* BaRu4Sn6 intermetallic (I-42m), (001) surface plane: RPBE E_vac − EF 4.08 eV